DFT results

GaAlO₃ in R3c by DFT (r2SCAN) → V/N 9.1 Å3/atom
NiNbSi₃ in Cmmm, uniaxial strain ∥ [001]: -0.8% by SevenNet-l3i5 (machine-learned potential) → V/N 14.2 Å3/atom